Calculated properties

[DFT-HSE06] orthorhombic GaBiO4 (space group #65): volume per atom = 11.6 Å³ per atom
[DFT-r2SCAN] Zr2ZnGa5 (space group I-4m2): bulk modulus K = 108 GPa
[HSEsol] monoclinic SrO2 (space group #15): enthalpy of formation = -2.02 eV/atom; vs measured: SrO2 (I4/mmm): formation enthalpy = -153.6 kcal/mol (298 K)
[DFT-r2SCAN] tetragonal AlRuNi4Te2 (space group #139): bulk modulus K = 33 GPa
[DFT-r2SCAN] TaNb2AuC2S (space group P-6m2), (0001) surface: r2SCAN E_ads(H2O, molecular) = -0.27 eV
[DFT-r2SCAN] Re2P (space group Pnma), (013) surface: surface formation energy = 2.52 J/m²
[DD-r²SCANH with spin-orbit coupling] orthorhombic Ga2CuPN4 (space group #31): theoretical band gap = 3.24 eV
[DFT-r2SCAN] Hf3GeSi5 (space group Cmcm): volume per atom = 16.4 Å³ per atom
[DFT-r2SCAN] cubic Pt63Ba (space group #225) (remark: the magnetic order is undecided): magnetization M = 0.23 μB per atom
[DFT-r2SCAN] triclinic Cd5Mg17CuTlS24 (space group #1), (20-1)-oriented surface: surface formation energy = 0.61 J/m²
[DFT-r2SCAN] hexagonal SrBa3Ge2 (space group #189), (10-10)-oriented surface (remark: on (10−10), N next to Ba and Sr, H to Ba and Ge): NH3 dissociation barrier relative to the adsorbed molecule at the r2SCAN level = 0.44 eV, r2SCAN final-state (FS) energy of NH3 split into neighbouring adsorbates = -1.57 eV, r2SCAN TS energy for NH3 dissociation relative to the gas-phase molecule and clean surface = -0.17 eV
[DFT-r2SCAN] monoclinic Ta4Zr2C5 (space group #12): enthalpy of formation = -0.79 eV/atom
[DFT-r2SCAN] Mn3Si (space group I4mm): magnetization M = 0.00 μB per atom
[r²SCANh] monoclinic GaBe8Mg7S16 (space group #3): theoretical band gap including spin-orbit coupling = 1.75 eV, mass density = 2.36 g/cm³, signed distance to the hull of all other phases (positive above) = 97 meV/atom
[DFT-PBEsol] trigonal Os2Ru3Ba6CsO18 (space group #164): rigidity modulus = 38 GPa, Young modulus = 97 GPa
[DFT-r2SCAN] hexagonal Hf2Y (space group #191), (21-30)-oriented surface: surface formation energy = 1.58 J/m²